Calculated properties

| formula | system | functional | remark | result |
|---|---|---|---|---|
| the reaction Mo(OH)N* → MoON* + H* on Mo/N-terminated β-Mo2N(001) | - | optB88-vdW//rev-vdW-DF2 | this method puts whole depositions too far uphill | reaction energy (each species adsorbed separately) -0.23 eV |
| a-Ta2O5 slab with 4.7 surface OH per nm² | reaction O-H* + MoO2Cl2 → O-MoOCl2(OH)*, 1.27 nm² supercell | ωB97M-V//r2SCAN+rVV10 | not checked against measurements; one patch of a glass that a learned potential made; other bonds change too; the slab has a lower form | reaction energy (from the separated reactants to the adsorbed products, with the surface annealed) -1.69 eV |